First-principles data

r²SCAN+rVV10 gives the reaction Al(CH3)3(g) → Al(CH3)2* + CH3* (dissociative adsorption) at the two atoms of one dimer (bare Si and bare Si) on otherwise passivated Si(001)-(2×1):H surface (periodic cell with a 2.36 nm² cross section) a length of the new Al-Si bond in the product of 2.45 Å and a length of the new C-Si bond in the product of 1.89 Å.